wurtzite Al0.67Sc0.33N(0001) film sandwiched between Rh-terminated RhAl(001) electrodes under short-circuit conditions, 8 cation planes thick, ordered alloy with zigzag chains of the rarer cation, CsCl-type RhAl strained to fit the film, abrupt single-domain model, polarized from bottom to top, with one N moved from the film's outermost layer into the electrode at the top interface, one per 83 Å², neutral cell, planes counted from the interface that the polarization points away from by r2SCAN+rVV10 (remark: not checked against measurements; the electrode is strained by up to 5.3%) => PDOS of cation plane 1 at the Fermi level 0.033 per eV per cation, PDOS of cation plane 2 at the Fermi level 0.0044 per eV per cation, PDOS of cation plane 3 at the Fermi level 0.00053 per eV per cation, PDOS of cation plane 4 at the Fermi level 0.00014 per eV per cation, PDOS of cation plane 5 at the Fermi level 0.00036 per eV per cation, PDOS of cation plane 6 at the Fermi level 0.0025 per eV per cation
wurtzite AlN(0001) film sandwiched between two Pt(111) electrodes under short-circuit boundary conditions, 8 cation planes thick, fcc Pt strained to fit the film, abrupt single-domain model, with 1 N removed and 1 O added for each outermost cation at its top interface, polarized away from the top interface, planes counted from the interface that the polarization points away from by r2SCAN+rVV10 (remark: not checked against measurements; an electrode reconstructed) => PDOS of cation plane 1 at the Fermi level 0.0062 per eV per cation, PDOS of cation plane 2 at the Fermi level 0.00041 per eV per cation, PDOS of cation plane 3 at the Fermi level 6.3e-05 per eV per cation, PDOS of cation plane 4 at the Fermi level 2.7e-05 per eV per cation, PDOS of cation plane 5 at the Fermi level 0.00010 per eV per cation, PDOS of cation plane 6 at the Fermi level 0.00055 per eV per cation
a shorted capacitor of tetragonal (P4mm) KNbO3 (001) between Co-ended CoAl(001) electrodes, 16 cation planes thick, ending in NbO2 below and KO above, CsCl-type CoAl strained to fit the film, abrupt single-domain model, polarized toward the top interface, planes counted from the interface that the polarization points away from by r2SCAN+rVV10 (remark: not checked against measurements) => PDOS of cation plane 1 at the Fermi level 0.15 per eV per cation, PDOS of cation plane 2 at the Fermi level 0.0033 per eV per cation, PDOS of cation plane 3 at the Fermi level 0.014 per eV per cation, PDOS of cation plane 4 at the Fermi level 0.00027 per eV per cation, PDOS of cation plane 5 at the Fermi level 0.0016 per eV per cation, PDOS of cation plane 6 at the Fermi level 2.6e-05 per eV per cation
(0001)-oriented wurtzite-type ZnO between Zr(0001) electrodes at zero bias, 8 cation planes thick, hcp Zr strained to fit the film, single domain, planes counted from the interface that the polarization points away from by r2SCAN+rVV10 (remark: not checked against measurements; an interface reacted) => PDOS of cation plane 1 at the Fermi level 0.089 per eV per cation, PDOS of cation plane 2 at the Fermi level 0.0048 per eV per cation, PDOS of cation plane 3 at the Fermi level 0.0010 per eV per cation, PDOS of cation plane 4 at the Fermi level 0.0019 per eV per cation, PDOS of cation plane 5 at the Fermi level 0.0056 per eV per cation, PDOS of cation plane 6 at the Fermi level 0.022 per eV per cation